First-principles data

DFT (r2SCAN) predicts that polar orthorhombic ZrO2 (space group Pca2_1) with 6.25% of the cations replaced by Lu and 6.25% by Nb (fully relaxed, single Zr28Lu2Nb2O64 SQS) has a mean static permittivity (at fixed strain) of 26.6, a static permittivity along the long axis a (at fixed strain) of 22.4, a static permittivity along b (at fixed strain) of 29.0 and a static permittivity along the polar axis c (at fixed strain) of 28.4. r2SCAN + Landauer transport predicts that the fcc Ir Σ3(112)[1-10] symmetric tilt GB with P solute (interstitial solute, areal density 2.76 nm⁻²) (remark: this method missed its lab check on pure metals' clean boundaries; may not be converged) has a specific resistance added to the clean boundary's of -0.111 fΩ m², a specific resistance of 0.463 fΩ m², a mean electron reflection probability of 48.1 % and a Landauer conductance per area of 1.038 ×10¹⁵ S/m². DD-PBE0 on HSE06 geometries predicts that Cu on Hf's site in HfZrO4 in Pc (polar orthorhombic phase, Hf and Zr in alternate (001) planes, charge +2, spin 3/2, about C1 symmetry, nucleus: Zr with 7 O at 2.02 to 2.27 Å, 4.8 Å from the atom with the most spin) (remark: not checked against measurements; a lower, rearranged state exists) has a quadrupole coupling eQVzz/h of ⁹¹Zr of -36.8 MHz. RPBE predicts that C on Si's site in NiSi in Pnma (remark: not checked against measurements) has a formation energy relative to that of C's most stable site (extreme Ni-rich limit, where a native defect costs no energy) of 0.00 eV, a formation energy relative to that of C's most stable site (extreme Si-rich limit, where a native defect costs no energy) of 2.67 eV and a formation energy relative to that of C's most stable site (chemical potentials midway between their two extremes) of 0.80 eV.